Within WC, cubic Ti3Cu [Pm-3m] is found to have a density of states within about 0.2 eV of the Fermi energy of 1.730 states/eV per atom and an average v_F of 1.600 10⁵ m/s. monoclinic CoTi2S4 [C2/m] (at a pressure of 2 GPa) was studied in optB88-vdW, where its density of states within about 0.2 eV of the Fermi energy equals 0.565 states/eV per atom. Within DFT (PBEsol), monoclinic CrPt2 [Cm] (remark: doubtful) is found to have a density of states within about 0.2 eV of the Fermi energy of 1.149 states/eV per atom, an electron spin polarization in an energy window around E_F of 0.92 % and a largest single-site spin moment (m_max) of 2.336 Bohr magnetons. Within PBEsol+SOC, cubic ScCo2 [Fd-3m] is found to have a density of states within about 0.2 eV of the Fermi energy of 1.302 states/eV per atom, a largest single-site spin moment (m_max) of 0.779 Bohr magnetons and a maximum absolute m_orb over all atomic sites of 0.051 Bohr magnetons.